orthorhombic V3GaN (space group Cmcm, orthorhombic), NSP calculation; r2SCAN; heat of formation: -0.77 eV/atom
rhombohedral TlYSe2 (space group R-3m, rhombohedral); r2SCAN+rVV10; heat of formation: -1.61 eV/atom